According to DFT (r2SCAN), Ca2Ir2Zn2B [I4/mmm] has a calculated bandgap of 0.00 eV.
At the DFT-PBE level, Cu5Ge2S7 [C2] shows a calculated bandgap of 0.00 eV.
According to hybrid DFT (HSE06), Pb2HgO2I2 [C2/m] has a calculated bandgap of 2.77 eV.
At the hybrid DFT (HSE06) level, YBiAl3Se5 (yttrium bismuth aluminum selenide) [P-31m] shows a calculated bandgap of 1.47 eV.
At the hybrid DFT (HSE06) level, Tl2LuCl5 (thallium lutetium chloride) [P2_1/m] shows a calculated bandgap of 4.46 eV.
At the hybrid DFT (HSE06) level, GeAsTe [R-3m] shows a calculated bandgap of 0.00 eV.
At the hybrid DFT (HSE06) level, K3LuBr6 (potassium lutetium bromide) [P-31c] shows a calculated bandgap of 5.87 eV.
At the DFT (r2SCAN) level, SrSi2 (strontium disilicide) [P6/mmm] shows a calculated bandgap of 0.00 eV. When SrSi2 (SrSi2 type, P4332) is measured, the band gap is 0.04 eV (thermal gap from carrier density at 180-300 K, Hall carrier density).
At the DFT-PBE level, Rh2Si (rhodium silicide) [Fm-3m] shows a calculated bandgap of 0.00 eV.
According to DFT (r2SCAN), BaCd2V2O8 (barium cadmium vanadium oxide) [P-3] has a calculated bandgap of 4.10 eV.
According to hybrid DFT (HSE06), Cu2ScInS4 [I-42m] has a calculated bandgap of 2.19 eV.
At the hybrid DFT (HSE06) level, Rb2AgSb (rubidium silver antimonide) [Cmcm] shows a calculated bandgap of 1.79 eV.